Calculated properties

When orthorhombic Al6As2PSb3 [Pmm2] is calculated with PET-OMat-S (machine-learned potential), the mean atomic volume is 26 Å³/atom.